Computed values

triclinic Ag₇CaCd₄Ge₄S₁₆ (P1) / DFT (r2SCAN) / total magnetic moment per atom: 0.00 μ_B/atom
rhombohedral BaCs₄I₆ (R3̄c) / r2SCAN+rVV10 / total magnetic moment per atom: 0.00 μ_B/atom